Relaxed structures from a DFT study of the reaction PH3(g) → PH2* + H* (dissociative adsorption) at the two atoms of one dimer (bare As and bare As) on clean AlAs(001)-c(4×4)β; the dimer is the middle one of its block

They can include metastable forms, forms that only their symmetry keeps from distorting, and reference structures, such as a clean host or a free molecule. Many lattices were held, and may come from another functional. Learned potentials proposed many of the starting structures, and made any amorphous part.

A slab (24 Al, 38 As, 15 H and 1 P atoms), relaxed in r2SCAN+rVV10 with the first 28 atoms held:
78
Lattice="11.331 0 0 0 11.331 0 0 0 27.5" pbc="T T F"
H 0.594 0.594 6
H 6.259 0.594 6
H 2.239 2.239 6
H 7.904 2.239 6
H 5.072 5.072 6
H 10.737 5.072 6
H 0.594 6.259 6
H 6.259 6.259 6
H 2.239 7.904 6
H 7.904 7.904 6
H 5.072 10.737 6
H 10.737 10.737 6
As 1.416 1.416 6.994
As 7.082 1.416 6.994
As 4.249 4.249 6.994
As 9.915 4.249 6.994
As 1.416 7.082 6.994
As 7.082 7.082 6.994
As 4.249 9.915 6.994
As 9.915 9.915 6.994
Al 2.833 0 8.41
Al 8.498 0 8.41
Al 0 2.833 8.41
Al 5.665 2.833 8.41
Al 2.833 5.665 8.41
Al 8.498 5.665 8.41
Al 0 8.498 8.41
Al 5.665 8.498 8.41
As 9.91 1.426 9.824
As 4.23 1.474 9.829
As 1.478 4.227 9.823
As 7.109 4.215 9.824
As 4.216 7.109 9.819
As 9.922 7.126 9.824
As 1.429 9.91 9.829
As 7.127 9.921 9.821
Al 5.699 0.054 11.194
Al 5.618 5.622 11.189
Al 0.062 5.696 11.189
Al 0.035 0.038 11.263
Al 2.886 2.887 11.322
Al 8.559 2.861 11.255
Al 2.872 8.558 11.256
Al 8.632 8.635 11.252
As 7.11 7.12 12.406
As 10.044 4.234 12.585
As 4.247 10.033 12.599
As 7.119 1.446 12.671
As 1.448 1.454 12.675
As 1.458 7.114 12.666
As 4.274 4.28 12.808
As 9.996 10.003 12.809
Al 8.537 5.707 13.728
Al 5.72 8.538 13.767
Al 2.865 0.055 14.13
Al 0.055 2.872 14.142
Al 8.624 0.228 14.191
Al 5.628 2.698 14.172
Al 2.697 5.628 14.187
Al 0.228 8.622 14.166
As 9.843 7.068 15.245
As 7.187 4.412 15.269
As 4.411 7.19 15.303
As 7.072 9.838 15.311
As 4.201 1.401 15.684
As 10.035 1.546 15.703
As 1.392 4.212 15.706
As 1.534 10.035 15.683
As 6.226 6.203 16.723
As 8.058 8.013 16.718
As 8.95 3.485 16.769
As 10.783 5.319 16.755
As 3.453 8.963 16.784
As 5.279 10.808 16.772
P 6.153 8.769 19.286
H 7.041 9.8 19.678
H 5.087 9.195 20.118
H 6.663 7.814 20.205

A slab (24 Al, 38 As, 15 H and 1 P atoms), relaxed in r2SCAN+rVV10 with the first 28 atoms held:
78
Lattice="11.331 0 0 0 11.331 0 0 0 27.5" pbc="T T F"
H 0.594 0.594 6
H 6.259 0.594 6
H 2.239 2.239 6
H 7.904 2.239 6
H 5.072 5.072 6
H 10.737 5.072 6
H 0.594 6.259 6
H 6.259 6.259 6
H 2.239 7.904 6
H 7.904 7.904 6
H 5.072 10.737 6
H 10.737 10.737 6
As 1.416 1.416 6.994
As 7.082 1.416 6.994
As 4.249 4.249 6.994
As 9.915 4.249 6.994
As 1.416 7.082 6.994
As 7.082 7.082 6.994
As 4.249 9.915 6.994
As 9.915 9.915 6.994
Al 2.833 0 8.41
Al 8.498 0 8.41
Al 0 2.833 8.41
Al 5.665 2.833 8.41
Al 2.833 5.665 8.41
Al 8.498 5.665 8.41
Al 0 8.498 8.41
Al 5.665 8.498 8.41
As 9.906 1.432 9.811
As 4.231 1.476 9.831
As 1.476 4.237 9.827
As 7.098 4.236 9.83
As 4.218 7.109 9.817
As 9.926 7.119 9.835
As 1.43 9.905 9.824
As 7.132 9.898 9.816
Al 0.03 0.038 11.237
Al 5.697 0.028 11.173
Al 8.564 2.877 11.238
Al 5.619 5.649 11.218
Al 0.063 5.695 11.214
Al 2.91 2.921 11.322
Al 2.865 8.545 11.25
Al 8.611 8.6 11.265
As 7.108 7.113 12.496
As 7.12 1.427 12.6
As 1.439 1.48 12.616
As 10.032 4.245 12.6
As 4.229 10.022 12.593
As 1.485 7.104 12.705
As 4.297 4.3 12.835
As 9.991 9.984 12.776
Al 8.419 5.548 13.823
Al 5.687 8.559 13.814
Al 2.827 0.083 14.069
Al 8.685 0.29 14.101
Al 5.762 2.752 14.149
Al 0.063 2.863 14.121
Al 0.229 8.644 14.146
Al 2.747 5.642 14.255
As 9.883 6.965 15.224
As 6.976 10.063 15.26
As 7.106 4.351 15.42
As 4.174 1.481 15.542
As 4.376 7.345 15.499
As 1.423 10.163 15.644
As 10.122 1.463 15.665
As 1.389 4.207 15.718
As 7.991 8.127 16.41
As 8.946 3.364 16.714
As 10.742 5.229 16.792
As 3.339 9.174 16.798
As 5.188 11.002 16.78
As 6.094 6.674 17.225
H 8.553 8.639 17.722
P 5.645 8.321 18.946
H 4.691 7.447 19.536
H 6.737 7.731 19.653

A slab (24 Al, 38 As, 15 H and 1 P atoms), relaxed in r2SCAN+rVV10 with the first 28 atoms held:
78
Lattice="11.331 0 0 0 11.331 0 0 0 27.5" pbc="T T F"
H 0.594 0.594 6
H 6.259 0.594 6
H 2.239 2.239 6
H 7.904 2.239 6
H 5.072 5.072 6
H 10.737 5.072 6
H 0.594 6.259 6
H 6.259 6.259 6
H 2.239 7.904 6
H 7.904 7.904 6
H 5.072 10.737 6
H 10.737 10.737 6
As 1.416 1.416 6.994
As 7.082 1.416 6.994
As 4.249 4.249 6.994
As 9.915 4.249 6.994
As 1.416 7.082 6.994
As 7.082 7.082 6.994
As 4.249 9.915 6.994
As 9.915 9.915 6.994
Al 2.833 0 8.41
Al 8.498 0 8.41
Al 0 2.833 8.41
Al 5.665 2.833 8.41
Al 2.833 5.665 8.41
Al 8.498 5.665 8.41
Al 0 8.498 8.41
Al 5.665 8.498 8.41
As 9.911 1.427 9.827
As 4.228 1.476 9.826
As 1.476 4.228 9.825
As 7.109 4.214 9.822
As 4.215 7.108 9.822
As 9.922 7.126 9.822
As 1.427 9.911 9.827
As 7.128 9.92 9.82
Al 5.701 0.058 11.187
Al 5.617 5.617 11.189
Al 0.059 5.697 11.191
Al 0.037 0.037 11.266
Al 2.885 2.886 11.322
Al 8.559 2.866 11.256
Al 2.865 8.557 11.256
Al 8.636 8.634 11.251
As 7.116 7.114 12.399
As 10.041 4.239 12.592
As 4.244 10.039 12.585
As 7.117 1.449 12.667
As 1.45 1.453 12.682
As 1.448 7.117 12.669
As 4.272 4.274 12.812
As 10.002 9.999 12.811
Al 8.54 5.716 13.742
Al 5.713 8.535 13.74
Al 2.882 0.059 14.13
Al 0.054 2.873 14.145
Al 8.624 0.227 14.179
Al 5.625 2.689 14.179
Al 2.685 5.622 14.181
Al 0.225 8.621 14.185
As 7.186 4.404 15.265
As 9.837 7.069 15.277
As 4.401 7.187 15.27
As 7.07 9.835 15.273
As 4.214 1.388 15.705
As 10.03 1.541 15.698
As 1.384 4.214 15.711
As 1.555 10.037 15.679
As 6.205 6.207 16.695
As 8.028 8.024 16.706
As 8.944 3.477 16.774
As 10.777 5.311 16.778
As 3.475 8.949 16.774
As 5.309 10.781 16.769
H 10.296 10.422 18.23
P 10.849 9.146 18.512
H 0.679 9.68 19.129
H 10.141 8.999 19.736

A slab (24 Al, 38 As, 15 H and 1 P atoms), relaxed in r2SCAN+rVV10 with the first 28 atoms held:
78
Lattice="11.331 0 0 0 11.331 0 0 0 27.5" pbc="T T F"
H 0.594 0.594 6
H 6.259 0.594 6
H 2.239 2.239 6
H 7.904 2.239 6
H 5.072 5.072 6
H 10.737 5.072 6
H 0.594 6.259 6
H 6.259 6.259 6
H 2.239 7.904 6
H 7.904 7.904 6
H 5.072 10.737 6
H 10.737 10.737 6
As 1.416 1.416 6.994
As 7.082 1.416 6.994
As 4.249 4.249 6.994
As 9.915 4.249 6.994
As 1.416 7.082 6.994
As 7.082 7.082 6.994
As 4.249 9.915 6.994
As 9.915 9.915 6.994
Al 2.833 0 8.41
Al 8.498 0 8.41
Al 0 2.833 8.41
Al 5.665 2.833 8.41
Al 2.833 5.665 8.41
Al 8.498 5.665 8.41
Al 0 8.498 8.41
Al 5.665 8.498 8.41
As 9.91 1.428 9.829
As 4.228 1.477 9.823
As 1.475 4.228 9.828
As 7.11 4.214 9.82
As 4.216 7.108 9.823
As 9.922 7.125 9.82
As 1.427 9.91 9.825
As 7.127 9.921 9.824
Al 5.697 0.062 11.189
Al 5.621 5.616 11.189
Al 0.054 5.697 11.193
Al 0.037 0.035 11.264
Al 2.888 2.885 11.322
Al 8.558 2.868 11.258
Al 2.864 8.558 11.255
Al 8.635 8.63 11.251
As 7.119 7.11 12.404
As 10.032 4.245 12.599
As 4.236 10.045 12.584
As 1.454 1.448 12.676
As 7.115 1.454 12.671
As 1.445 7.118 12.667
As 4.28 4.271 12.811
As 10.002 9.995 12.809
Al 5.712 8.542 13.728
Al 8.531 5.714 13.764
Al 2.87 0.053 14.142
Al 0.057 2.868 14.131
Al 8.623 0.223 14.172
Al 5.627 2.693 14.191
Al 2.694 5.626 14.17
Al 0.226 8.621 14.186
As 7.188 4.409 15.311
As 9.834 7.07 15.298
As 4.402 7.193 15.252
As 7.071 9.833 15.265
As 4.211 1.385 15.71
As 10.042 1.531 15.681
As 1.394 4.209 15.69
As 1.541 10.034 15.7
As 6.193 6.236 16.713
As 8.023 8.047 16.727
As 8.974 3.454 16.779
As 10.804 5.298 16.776
As 3.476 8.941 16.766
As 5.31 10.775 16.764
P 8.173 5.514 19.304
H 7.251 4.532 19.738
H 9.261 5.015 20.064
H 7.776 6.484 20.262

A slab (24 Al, 38 As, 15 H and 1 P atoms), relaxed in r2SCAN+rVV10 with the first 28 atoms held:
78
Lattice="11.331 0 0 0 11.331 0 0 0 27.5" pbc="T T F"
H 0.594 0.594 6
H 6.259 0.594 6
H 2.239 2.239 6
H 7.904 2.239 6
H 5.072 5.072 6
H 10.737 5.072 6
H 0.594 6.259 6
H 6.259 6.259 6
H 2.239 7.904 6
H 7.904 7.904 6
H 5.072 10.737 6
H 10.737 10.737 6
As 1.416 1.416 6.994
As 7.082 1.416 6.994
As 4.249 4.249 6.994
As 9.915 4.249 6.994
As 1.416 7.082 6.994
As 7.082 7.082 6.994
As 4.249 9.915 6.994
As 9.915 9.915 6.994
Al 2.833 0 8.41
Al 8.498 0 8.41
Al 0 2.833 8.41
Al 5.665 2.833 8.41
Al 2.833 5.665 8.41
Al 8.498 5.665 8.41
Al 0 8.498 8.41
Al 5.665 8.498 8.41
As 9.911 1.426 9.825
As 4.228 1.475 9.827
As 1.477 4.226 9.825
As 7.109 4.215 9.822
As 4.215 7.108 9.821
As 9.922 7.126 9.823
As 1.427 9.91 9.827
As 7.127 9.921 9.821
Al 5.698 0.057 11.191
Al 5.617 5.618 11.189
Al 0.06 5.696 11.19
Al 0.036 0.037 11.265
Al 2.885 2.885 11.324
Al 8.558 2.864 11.254
Al 2.868 8.558 11.255
Al 8.635 8.635 11.251
As 7.112 7.117 12.399
As 10.041 4.236 12.587
As 4.241 10.038 12.591
As 7.117 1.449 12.668
As 1.45 1.45 12.682
As 1.454 7.114 12.667
As 4.274 4.274 12.811
As 9.999 10.001 12.811
Al 8.537 5.712 13.731
Al 5.713 8.536 13.747
Al 2.871 0.052 14.139
Al 0.052 2.871 14.141
Al 8.623 0.229 14.183
Al 5.625 2.69 14.18
Al 2.693 5.624 14.183
Al 0.233 8.624 14.175
As 7.19 4.408 15.269
As 9.844 7.066 15.257
As 4.407 7.188 15.282
As 7.071 9.836 15.281
As 4.212 1.386 15.703
As 10.031 1.544 15.7
As 1.388 4.21 15.705
As 1.543 10.032 15.694
As 6.22 6.21 16.702
As 8.051 8.026 16.702
As 8.948 3.479 16.776
As 10.784 5.311 16.766
As 3.468 8.949 16.784
As 5.303 10.786 16.775
H 6.323 8.573 18.927
P 5.584 8.537 20.14
H 6.48 7.603 20.727
H 6.288 9.652 20.665
